formula; system; method; remark; result
a-InGaZnO₄ cooled at a rate of 270 × 10¹² K/s; O atom (bonded to 3 In and 1 Ga at 1.90 to 2.36 Å), no defects, quench #3; DFT (r2SCAN); "such values missed their lab check; a learned potential made the glass"; "quadrupole coupling C_Q of ¹⁷O -2.86 MHz; field-gradient asymmetry η 0.29"
indium gallium oxide (amorphous, 1 In per 1 Ga); "O atom (bonded to 1 In and 3 Ga; 3.73 Å from the defect) at interstitial H (charge -1; as a hydroxyl; nearest metals Ga at 2.4 Å, Ga at 2.5 Å, Ga at 2.5 Å, Ga at 2.8 Å and In at 2.9 Å)"; HSE06 on r2SCAN geometries; "such values missed their lab check; a learned potential made the glass; it may ionize in a larger cell; metals trap two of the electrons, and in HSE06 such forms are almost never as stable as charge +1; includes a lasting rearrangement of the glass; the sign means little, as η is near 1"; quadrupole coupling C_Q of ¹⁷O 2.82 MHz